Calculated properties

We ran r2SCAN meta-GGA on tetragonal Sn₂YMg (P4/mmm) and found that its density of states within about 0.4 eV of the Fermi energy is 0.467 states/eV per atom.
When hexagonal SnGa₂Au₂ (P6₃/mmc) is calculated with GGA-PBEsol, the density of states within about 0.2 eV of the Fermi energy is 0.349 states/eV per atom.
We ran BEEF-vdW on Cd on the Pd site in tetragonal Tl₂Pd (I4/mcm) (1 in 8) (remark: doubtful: it includes the strain energy of another functional's geometry) and found that its substitution energy is 0.7 eV.
When the (100) surface of RbKCaH4 (I4mm) (6.6 Å film) is calculated with r2SCAN meta-GGA, the E_vac − E_CBM is 0.6 eV.
When orthorhombic Al₄RuOs (Pmc2₁) is calculated with DFT-LDA, the computed energy band gap is 0.0 eV.
We ran HSE06 hybrid DFT on the (112̄0) surface of trigonal ordered Sr₀.₅Ca₀.₅Si₂ (P3̄m1) (3.9 Å film) and found that its computed energy band gap is 0.4 eV.
When orthorhombic Rh₄AuIr₂₇ (Cmmm) is calculated with r2SCAN+SOC, the density of states within about 0.4 eV of the Fermi energy is 0.964 states/eV per atom.
When the (101̄0) surface of hexagonal Mo₂HfN₃ (P6₃22) (13.0 Å film) is calculated with WC (remark: doubtful: the differences between the cells may be largely numerical noise or rounding), the work function φ is 3.2 eV.